Calculated properties

compound	case	functional	result
uncharged aqueous species [Ga(C$_4$H$_3$O$_6$)(H$_2$O)$_3$]	octahedral, singlet, ligand bound by 1 alcohol O and 2 carboxyl O, protonated at alcohol O; ligand, in any protonation state: L-tartrate	B3LYP-D4/C-PCM with no outer waters	O-H bond length of the most positive H 0.973 Å; zero-point energy 410.1 kJ/mol; coordination number of Ga 6
aqueous [Hf(C$_2$H$_5$NO$_2$)(OH)$_2$(H$_2$O)$_3$]²⁺ ion	distorted pentagonal bipyramidal, singlet, ligand bound by 2 carboxyl O, protonated at amine N; ligand, in any protonation state: glycinate	B3LYP-D4/C-PCM with no outer waters	O-H bond length of the most positive H 0.971 Å; zero-point energy 472.8 kJ/mol; coordination number of Hf 7
uncharged aqueous species [Cd(SO$_4$)(H$_2$O)$_5$]	octahedral, singlet, ligand bound by 1 sulfuryl O; ligand, in any protonation state: sulfate	B3LYP-D4/C-PCM with no outer waters	O-H bond length of the most positive H 0.971 Å; zero-point energy 362.6 kJ/mol; coordination number of Cd 6
monoanion [Sb(OH)$_6$]⁻ in water solution	octahedral, singlet	B3LYP-D4/C-PCM with no outer waters	O-H bond length of the most positive H 0.970 Å; zero-point energy 206.2 kJ/mol; harmonic wavenumber of the symmetric stretch of the bonds to Sb 555 cm-1; coordination number of Sb 6
monoanion [Ge(HO$_2$)(OH)$_4$]⁻ in water solution	trigonal bipyramidal, singlet, ligand bound by 1 O, protonated at O; ligand, in any protonation state: peroxide	B3LYP-D4/C-PCM with no outer waters	O-H bond length of the most positive H 0.970 Å; zero-point energy 186.8 kJ/mol; coordination number of Ge 5
aqueous [Fe(NH3)3(H2O)3]³⁺	octahedral, sextet	B3LYP-D4/C-PCM with no outer waters	O-H bond length of the most positive H 0.973 Å; zero-point energy 497.2 kJ/mol; coordination number of Fe 6
[MoO$_3$(C$_3$H$_2$O$_4$)(H$_2$O)]2- in aqueous media	distorted octahedral, singlet, ligand bound by 2 carboxyl O; ligand, in any protonation state: malonate	B3LYP-D4/C-PCM with no outer waters	O-H bond length of the most positive H 0.971 Å; zero-point energy 230.3 kJ/mol; coordination number of Mo 6
monoanion [SbF(OH)$_5$]⁻ in water solution	octahedral, singlet	B3LYP-D4/C-PCM with no outer waters	O-H bond length of the most positive H 0.971 Å; zero-point energy 177.5 kJ/mol; coordination number of Sb 6